{"compound": "NaSnP", "space_group": "P63mc", "method": "r2SCAN+rVV10", "rms displacement along one axis at 298 K (Na) [Å]": 0.158, "rms displacement along one axis at 298 K (Sn) [Å]": 0.117, "rms displacement along one axis at 298 K (P) [Å]": 0.119}
{"compound": "Hg2SiTe4", "space_group": "I-4", "system": "300 K", "method": "r2SCAN+rVV10", "frequency below which heat is carried (50%) [cm-1]": 18, "frequency below which heat is carried (90%) [cm-1]": 40}